DFT results

compound & system & method & remark & conduction band minimum below the vacuum level [eV] \\
\hline
GaTeCl & sheet & PBE0@PBE & - & 3.75 \\
AlBP2 & sheet & LDA & - & 3.64 \\
ZnGeBr$_{6}$ & sheet & LDA & - & 5.54 \\
BiSbSe2Te & sheet, +2% biaxial strain in its plane & PBE & - & 5.06 \\
HfSnS$_{2}$Se$_{2}$ & sheet & HSE03 & - & 6.12 \\
SnSe & sheet, ε$_{biax}$ = -2% in plane & HSE06@PBE & - & 3.05 \\
BiSnSbTe$_{4}$ & sheet, uniaxially strained in-plane by +1%, normal to a shortest lattice vector & LDA & - & 4.70 \\
GeBi2Se2Te2 & sheet & r2SCAN+rVV10 & doubtful & 5.69 \\
MoSeTe & sheet, uniaxially strained by +1.5% along a shortest lattice vector & LAK & doubtful & 3.42 \\
TiBr$_{2}$ & sheet, lattice fixed to that of ZrBr$_{2}$ & r2SCAN & - & 4.33 \\
Sn$_{3}$CdO$_{4}$ & sheet & LDA & doubtful & 2.57 \\
SnSb$_{2}$S$_{2}$Te$_{2}$ & sheet, ε$_{biax}$ = +4% in plane & rSCAN & doubtful & 5.22 \\